Relaxed structures from a DFT study of RuO4 adsorbed on Ru/Si-terminated CsCl-type RuSi(110) precovered with 16.5 Ru per nm²

They can include metastable forms and reference structures, such as a clean host or a free molecule. Learned potentials proposed many of the starting structures, and made any amorphous part.

A slab (O4Ru49Si32), relaxed in rev-vdW-DF2 with the first 32 atoms held:
85
Lattice="10.1525 0 0 -3.3842 9.5719 0 0 0 25" pbc="T T F"
Ru 0.846 1.196 6
Si 3.384 1.196 6
Ru 5.922 1.196 6
Si 8.46 1.196 6
Si 0 3.59 6
Ru 2.538 3.59 6
Si 5.076 3.59 6
Ru 7.614 3.59 6
Ru -0.846 5.982 6
Si 1.692 5.982 6
Ru 4.23 5.982 6
Si 6.768 5.982 6
Si -1.692 8.375 6
Ru 0.846 8.375 6
Si 3.384 8.375 6
Ru 5.922 8.375 6
Si 0 0 8.072
Ru 2.538 0 8.072
Si 5.076 0 8.072
Ru 7.614 0 8.072
Ru -0.846 2.393 8.072
Si 1.692 2.393 8.072
Ru 4.23 2.393 8.072
Si 6.768 2.393 8.072
Si -1.692 4.786 8.072
Ru 0.846 4.786 8.072
Si 3.384 4.786 8.072
Ru 5.922 4.786 8.072
Ru -2.538 7.179 8.072
Si 0 7.179 8.072
Ru 2.538 7.179 8.072
Si 5.076 7.179 8.072
Ru 0.884 1.169 10.108
Si 3.385 1.225 10.122
Ru 5.932 1.191 10.117
Si 8.469 1.185 10.141
Si 0.013 3.586 10.141
Ru 2.523 3.601 10.12
Ru 7.58 3.614 10.095
Ru -0.837 5.975 10.118
Si -1.718 8.365 10.122
Ru 0.852 8.371 10.099
Ru 5.907 8.386 10.12
Si 5.08 3.599 10.159
Si 1.692 5.973 10.18
Ru 4.247 5.971 10.151
Si 6.76 5.975 10.16
Si 3.393 8.379 10.18
Ru 9.299 2.398 12.025
Ru 4.217 2.403 12.142
Ru 7.6 7.188 12.143
Ru -0.791 9.533 12.134
Si 6.735 2.337 12.195
Si 3.381 4.742 12.238
Si -1.65 4.835 12.196
Ru 0.856 4.803 12.205
Si 0.014 7.156 12.21
Ru 2.534 7.182 12.209
Si 5.117 7.197 12.238
Si 1.719 9.566 12.21
Ru 4.216 9.557 12.205
Si 0.02 0.067 12.316
Si 1.635 2.351 12.318
Ru 5.937 4.776 12.28
Ru 7.751 3.492 13.994
Ru 5.784 1.201 14.125
Ru 4.202 6.002 14.113
Ru -0.895 6.11 14.125
Ru 0.803 8.405 14.108
Ru 2.537 3.6 14.203
Ru 5.912 8.374 14.203
Ru 0.396 1.511 14.286
Ru 3.066 1.13 14.372
Ru -1.735 8.699 14.372
Ru 1.659 6.001 14.538
Ru 3.355 8.402 14.538
Ru 5.155 3.683 14.673
Ru 6.709 5.88 14.67
Ru 8.115 0.917 15.127
Ru 0.15 4.007 15.125
O 5.968 3.185 16.242
O 7.454 5.282 16.238
Ru 7.921 3.376 16.466
O 8.075 1.458 16.862
O -0.372 3.865 16.86

A slab (O4Ru49Si32), relaxed in rev-vdW-DF2 with the first 32 atoms held:
85
Lattice="10.1525 0 0 -3.3842 9.5719 0 0 0 25" pbc="T T F"
Ru 0.846 1.196 6
Si 3.384 1.196 6
Ru 5.922 1.196 6
Si 8.46 1.196 6
Si 0 3.59 6
Ru 2.538 3.59 6
Si 5.076 3.59 6
Ru 7.614 3.59 6
Ru -0.846 5.982 6
Si 1.692 5.982 6
Ru 4.23 5.982 6
Si 6.768 5.982 6
Si -1.692 8.375 6
Ru 0.846 8.375 6
Si 3.384 8.375 6
Ru 5.922 8.375 6
Si 0 0 8.072
Ru 2.538 0 8.072
Si 5.076 0 8.072
Ru 7.614 0 8.072
Ru -0.846 2.393 8.072
Si 1.692 2.393 8.072
Ru 4.23 2.393 8.072
Si 6.768 2.393 8.072
Si -1.692 4.786 8.072
Ru 0.846 4.786 8.072
Si 3.384 4.786 8.072
Ru 5.922 4.786 8.072
Ru -2.538 7.179 8.072
Si 0 7.179 8.072
Ru 2.538 7.179 8.072
Si 5.076 7.179 8.072
Ru 0.873 1.17 10.126
Si 3.375 1.204 10.15
Ru 5.961 1.182 10.127
Si 0.009 3.582 10.149
Ru 2.511 3.615 10.126
Ru 7.577 3.606 10.126
Ru 4.273 5.949 10.132
Ru -0.812 5.96 10.113
Si 6.771 5.988 10.136
Ru 0.814 8.4 10.113
Si 3.382 8.372 10.136
Ru 5.88 8.408 10.132
Si 8.467 1.195 10.153
Si 5.071 3.591 10.153
Si 1.693 5.975 10.159
Si -1.693 8.383 10.159
Si 5.101 0.064 12.144
Ru 4.232 2.423 12.1
Ru 9.304 2.363 12.1
Si 8.437 4.722 12.145
Ru -2.532 7.183 12.082
Ru 2.532 7.175 12.082
Si 1.693 2.392 12.242
Si 0 7.178 12.207
Si 5.077 7.179 12.19
Ru 2.56 0.046 12.271
Si 6.769 2.393 12.261
Ru 0.824 4.74 12.272
Si 3.334 4.803 12.265
Ru 5.935 4.806 12.309
Si -3.334 9.555 12.265
Ru 4.218 9.551 12.309
Ru -0.989 5.984 14.026
Ru 0.987 8.375 14.024
Ru 5.738 1.269 14.144
Ru 7.798 3.516 14.144
Ru 4.19 6.073 14.11
Ru 5.962 8.284 14.11
Ru 0.697 1.337 14.166
Ru 2.686 3.45 14.165
Ru 8.349 1.086 14.552
Ru 5.187 3.699 14.552
Ru 1.628 5.903 14.617
Ru -1.629 8.457 14.617
Ru 6.627 5.726 14.733
Ru 3.524 8.631 14.732
Ru 3.226 0.96 14.784
Ru 0.158 3.828 14.783
O -2.069 6.771 15.784
O 2.07 7.587 15.785
Ru 0 7.18 16.111
O 0.659 5.189 16.221
O -0.66 9.172 16.221

A slab (O4Ru49Si32), relaxed in rev-vdW-DF2 with the first 32 atoms held:
85
Lattice="10.1525 0 0 -3.3842 9.5719 0 0 0 25" pbc="T T F"
Ru 0.846 1.196 6
Si 3.384 1.196 6
Ru 5.922 1.196 6
Si 8.46 1.196 6
Si 0 3.59 6
Ru 2.538 3.59 6
Si 5.076 3.59 6
Ru 7.614 3.59 6
Ru -0.846 5.982 6
Si 1.692 5.982 6
Ru 4.23 5.982 6
Si 6.768 5.982 6
Si -1.692 8.375 6
Ru 0.846 8.375 6
Si 3.384 8.375 6
Ru 5.922 8.375 6
Si 0 0 8.072
Ru 2.538 0 8.072
Si 5.076 0 8.072
Ru 7.614 0 8.072
Ru -0.846 2.393 8.072
Si 1.692 2.393 8.072
Ru 4.23 2.393 8.072
Si 6.768 2.393 8.072
Si -1.692 4.786 8.072
Ru 0.846 4.786 8.072
Si 3.384 4.786 8.072
Ru 5.922 4.786 8.072
Ru -2.538 7.179 8.072
Si 0 7.179 8.072
Ru 2.538 7.179 8.072
Si 5.076 7.179 8.072
Ru 0.881 1.166 10.098
Si 3.375 1.226 10.118
Ru 5.928 1.192 10.102
Si 8.461 1.183 10.137
Ru 2.513 3.612 10.11
Ru 7.589 3.609 10.093
Ru -0.843 5.974 10.132
Si -1.712 8.367 10.113
Ru 0.849 8.369 10.1
Ru 5.921 8.371 10.14
Si 0.019 3.584 10.15
Si 5.083 3.599 10.153
Si 1.684 5.975 10.18
Ru 4.241 5.981 10.156
Si 6.766 5.97 10.17
Si 3.384 8.385 10.172
Ru 9.309 2.374 12.025
Ru 4.191 2.385 12.104
Ru -0.812 9.515 12.131
Si 6.705 2.324 12.178
Si 3.387 4.741 12.202
Si -1.631 4.812 12.223
Ru 0.857 4.809 12.224
Si -0.006 7.138 12.243
Ru 2.506 7.185 12.226
Si 5.097 7.194 12.23
Ru 7.618 7.166 12.194
Si 1.697 9.561 12.224
Ru 4.192 9.556 12.182
Si 0.011 0.04 12.295
Ru 5.945 4.754 12.265
Si 1.627 2.365 12.378
Ru 7.761 3.438 13.986
Ru 5.743 1.242 14.125
Ru 4.216 5.973 14.1
Ru 0.732 8.405 14.131
Ru 2.651 3.649 14.215
Ru -0.886 5.989 14.238
Ru 5.834 8.405 14.199
Ru 0.268 1.423 14.305
Ru 3.068 1.191 14.351
Ru -1.775 8.768 14.364
Ru 6.734 6.012 14.541
Ru 1.723 6.072 14.536
Ru 3.29 8.4 14.527
Ru 5.293 3.788 14.79
Ru 0.273 3.915 15.088
Ru 8.053 0.934 15.204
O 7.977 5.522 15.901
O 6.185 3.547 16.379
Ru 8.108 3.457 16.437
O -0.191 3.882 16.849
O 8.078 1.553 16.916

A slab (O4Ru49Si32), relaxed in rev-vdW-DF2 with the first 32 atoms held:
85
Lattice="10.1525 0 0 -3.3842 9.5719 0 0 0 25" pbc="T T F"
Ru 0.846 1.196 6
Si 3.384 1.196 6
Ru 5.922 1.196 6
Si 8.46 1.196 6
Si 0 3.59 6
Ru 2.538 3.59 6
Si 5.076 3.59 6
Ru 7.614 3.59 6
Ru -0.846 5.982 6
Si 1.692 5.982 6
Ru 4.23 5.982 6
Si 6.768 5.982 6
Si -1.692 8.375 6
Ru 0.846 8.375 6
Si 3.384 8.375 6
Ru 5.922 8.375 6
Si 0 0 8.072
Ru 2.538 0 8.072
Si 5.076 0 8.072
Ru 7.614 0 8.072
Ru -0.846 2.393 8.072
Si 1.692 2.393 8.072
Ru 4.23 2.393 8.072
Si 6.768 2.393 8.072
Si -1.692 4.786 8.072
Ru 0.846 4.786 8.072
Si 3.384 4.786 8.072
Ru 5.922 4.786 8.072
Ru -2.538 7.179 8.072
Si 0 7.179 8.072
Ru 2.538 7.179 8.072
Si 5.076 7.179 8.072
Ru 0.881 1.179 10.129
Ru 5.958 1.171 10.112
Si -0.002 3.588 10.15
Ru 2.486 3.624 10.133
Si 5.072 3.588 10.132
Ru 7.589 3.619 10.12
Ru -0.82 5.958 10.129
Si 1.692 5.99 10.14
Ru 4.271 5.951 10.133
Ru 0.812 8.398 10.114
Ru 5.896 8.387 10.119
Si 3.374 1.199 10.154
Si 8.477 1.185 10.15
Si 6.762 5.984 10.166
Si -1.705 8.379 10.158
Si 3.401 8.371 10.159
Ru -0.817 2.408 12.103
Ru 4.229 2.388 12.074
Si 6.824 2.456 12.12
Ru 2.543 7.181 12.088
Ru 7.589 7.169 12.106
Si 3.391 4.78 12.185
Si -0.049 7.143 12.182
Si 1.671 9.544 12.154
Ru 7.673 0.015 12.257
Si 1.725 2.357 12.253
Si -1.688 4.794 12.277
Ru 0.84 4.818 12.307
Ru 5.912 4.773 12.311
Si 5.052 7.219 12.287
Ru -0.881 9.541 12.278
Si 6.764 9.564 12.266
Ru 5.885 1.261 13.943
Ru 0.923 8.286 14.046
Ru 7.714 3.424 14.135
Ru 2.607 3.601 14.101
Ru 4.128 5.97 14.119
Ru 0.675 1.311 14.165
Ru -1.02 6.162 14.178
Ru 6.142 8.246 14.2
Ru 0.05 3.748 14.548
Ru 3.347 1.168 14.628
Ru 6.662 5.769 14.593
Ru 3.472 8.473 14.646
Ru 1.486 5.783 14.713
Ru 8.309 0.982 14.757
Ru 5.229 3.676 14.773
Ru -1.501 8.64 14.786
O 1.979 7.531 15.75
O 4.632 2.168 15.979
Ru 5.104 0.139 16.106
O 2.987 0.012 16.214
O 7.192 0.125 16.216

A slab (O4Ru49Si32), relaxed in rev-vdW-DF2 with the first 32 atoms held:
85
Lattice="10.1525 0 0 -3.3842 9.5719 0 0 0 25" pbc="T T F"
Ru 0.846 1.196 6
Si 3.384 1.196 6
Ru 5.922 1.196 6
Si 8.46 1.196 6
Si 0 3.59 6
Ru 2.538 3.59 6
Si 5.076 3.59 6
Ru 7.614 3.59 6
Ru -0.846 5.982 6
Si 1.692 5.982 6
Ru 4.23 5.982 6
Si 6.768 5.982 6
Si -1.692 8.375 6
Ru 0.846 8.375 6
Si 3.384 8.375 6
Ru 5.922 8.375 6
Si 0 0 8.072
Ru 2.538 0 8.072
Si 5.076 0 8.072
Ru 7.614 0 8.072
Ru -0.846 2.393 8.072
Si 1.692 2.393 8.072
Ru 4.23 2.393 8.072
Si 6.768 2.393 8.072
Si -1.692 4.786 8.072
Ru 0.846 4.786 8.072
Si 3.384 4.786 8.072
Ru 5.922 4.786 8.072
Ru -2.538 7.179 8.072
Si 0 7.179 8.072
Ru 2.538 7.179 8.072
Si 5.076 7.179 8.072
Ru 0.889 1.168 10.133
Si 3.384 1.201 10.132
Ru 5.958 1.171 10.112
Si -0.007 3.587 10.14
Ru 2.488 3.627 10.133
Ru 7.582 3.614 10.114
Ru -0.815 5.966 10.129
Si 1.693 5.985 10.15
Ru 4.258 5.955 10.129
Ru 0.81 8.389 10.12
Ru 5.903 8.396 10.119
Si 8.47 1.182 10.159
Si 5.071 3.599 10.154
Si 6.761 5.994 10.158
Si -1.696 8.381 10.165
Si 3.4 8.364 10.151
Ru 4.235 2.397 12.074
Ru 9.306 2.387 12.088
Ru 2.534 7.146 12.103
Ru -2.537 7.206 12.106
Si 1.651 9.499 12.12
Si 1.7 2.389 12.185
Si 6.788 2.423 12.154
Si -1.675 4.844 12.182
Ru 2.547 0.014 12.311
Si 10.106 0.009 12.287
Ru 0.814 4.781 12.308
Si 3.429 4.768 12.252
Ru 5.94 4.83 12.278
Si -0.006 7.173 12.277
Si 5.082 7.186 12.267
Ru 4.236 9.512 12.257
Ru 5.849 1.211 13.942
Ru 7.724 3.546 14.046
Ru 0.823 1.297 14.119
Ru 2.551 3.521 14.101
Ru 1.034 8.336 14.135
Ru -1.073 6.088 14.178
Ru 4.065 6.105 14.165
Ru 6.119 8.211 14.2
Ru 1.559 5.881 14.55
Ru 8.396 1.082 14.646
Ru 5.093 3.635 14.628
Ru -1.525 8.549 14.594
Ru 0.119 3.852 14.715
Ru 3.354 1.025 14.772
Ru 6.585 5.715 14.785
Ru 3.535 8.59 14.756
O 8.788 2.803 15.75
O 4.576 2.091 15.978
Ru 6.647 2.321 16.105
O 7.356 0.355 16.215
O 6.064 4.36 16.214
